First-principles data

Task: estimate the DFT-r2SCAN result for PoO₂ [Fm-3m] (+2% (001) biaxial strain) (remark: without LO-TO splitting).
Answer: highest phonon wavenumber at q = 0 (without LO–TO splitting) 469 cm⁻¹

Task: estimate the DFT-HSE06 result for BaLaMg2 [P4/mmm].
Answer: compression modulus 24 GPa

Q: What does HISS give for RbAlIn2I6 [R3] (remark: without LO-TO splitting)?
A: The highest phonon wavenumber at q = 0 (without LO–TO splitting) is 220 cm⁻¹.

Task: estimate the DFT-r2SCAN result for TaZr2 [Cmmm] (on the lattice of TaNb2).
Answer: mean NN distance 2.837 Å and mean Zr-site bond distance (CN = 8) 2.870 Å

Task: estimate the DFT-PBEsol result for antifluorite Li₂Te (under biaxial strain of -1.5% in the (001) plane, other dimensions fixed).
Answer: ΔE vs. the undeformed cell 2.092 meV per atom and mean biaxial stress (tension positive) -1.032 GPa

Task: estimate the DFT (LDA) result for Sn3Ge2C [I-4m2].
Answer: density of states within about 0.2 eV of the Fermi energy 0.156 states/eV per atom

Task: estimate the BLYP result for TaIr₂In [I4/mmm].
Answer: E_f -0.32 eV per atom

Q: What does DFT-HSE06 give for In2GaAl2As5 [I-4m2]?
A: The calculated lowest direct bandgap is 1.319 eV.

Task: estimate the PET-OMAD-S (machine-learned potential) result for ScNiSn [F-43m].
Answer: compression modulus 98 GPa

Task: estimate the DFT-HSE06 result for LaY₄Cd [P4/mmm].
Answer: lowest zone-center optical phonon frequency (negative if imaginary) 46.94 cm⁻¹

Task: estimate the PBEsol+DMFT result for ZrTiCl₆ [Fm-3m] (remark: not the ground state).
Answer: calculated band-gap energy 0.99 eV

Task: estimate the r²SCAN+D3(BJ) result for Fr₄ZnP₂ [R-3m].
Answer: volume 44.3 Å3/atom

Q: What does DFT-r2SCAN give for HfZr₃Ga₄ [Cm]?
A: The mean Ga-site bond distance (CN = 2) is 2.520 Å.

Q: What does DFT-HSE06 give for SnZrI6 [R-3]?
A: The calculated band-gap energy is 1.73 eV.

Q: What does DFT-PBEsol give for Zr₄AlGa [I422]?
A: The elastic stiffness constant C33 is 145.7 GPa, the elastic stiffness constant C44 is 75.51 GPa, the Drude plasma energy ħω_p averaged over directions is 3.494 eV, the in-plane Drude plasma frequency is 3.090 eV, the c-axis Drude plasma frequency is 4.188 eV and the ρ × λ (directional average) is 13.99 10⁻¹⁶ Ω m².

Experiment gives unstrained LiZnAs (F-43m) a band gap of 1.5 eV (direct).
Task: estimate the M11 result for half-Heusler LiZnAs [F-43m] (-1% uniaxial strain along [110]).
Answer: calculated band-gap energy 5.58 eV

Task: estimate the PET-OMat-S (machine-learned potential) result for PtS [P4₂/mmc] (-0.8% (110) biaxial strain) (remark: without LO-TO splitting).
Answer: highest phonon wavenumber at q = 0 (without LO–TO splitting) 457 cm⁻¹

Q: What does DFT-r2SCAN give for β-Ga₂O₃ [C2/m] (+2% (001) biaxial strain)?
A: The maximum first-shell O–neighbour separation r_max is 2.103 Å and the strain perpendicular to the (001) plane is -1.153 %.

Task: estimate the PET-OMat-S+D3(BJ) (machine-learned potential) result for CdGa₄Bi₄Te [R3m] (+1.5% (11-20) biaxial strain) (remark: without LO-TO splitting).
Answer: highest phonon wavenumber at q = 0 (without LO–TO splitting) 185 cm⁻¹

Task: estimate the DSH result for Ag₃As₁₁ [Cm] (+2% (001) biaxial strain).
Answer: calculated lowest direct bandgap 1.395 eV

Q: What does r²SCAN+SOC give for Ti₅MoN₆ [P-3m1]?
A: The density of states within about 0.4 eV of the Fermi energy is 0.465 states/eV per atom.

Task: estimate the r²SCAN+D3(BJ) result for In₃GaSe₃S [Cm].
Answer: cell parameter a 16.73 Å, unit-cell parameter b 3.911 Å, lattice parameter c 6.787 Å, density 5.152 g/cc, mean NN distance 2.528 Å and conventional unit cell angle β 97.30 degrees

Q: What does DFT-r2SCAN give for NaCuSe [Cmcm]?
A: The lowest zone-center optical phonon frequency (negative if imaginary) is 45.83 cm⁻¹, the orientationally averaged electronic relative permittivity ε_r,∞ is 5.604 and the directionally averaged long-wavelength refractive index is 2.367.

Task: estimate the optPBE-vdW result for InGaSn2 [P4/mmm].
Answer: density of states within about 0.2 eV of the Fermi energy 0.491 states/eV per atom and ⟨v_F⟩ 11.31 10⁵ m/s